DFT results

| compound | space group | case | method | calculated band gap [eV] |
|---|---|---|---|---|
| Y$_{2}$In$_{2}$AlN$_{5}$ | Imm2, no. 44 | - | HSE06@PBE | 2.30 |
| NbWAl$_{10}$ | P312, no. 149 | -0.75% biaxial strain in the (0001) plane | revTPSS | 0.00 |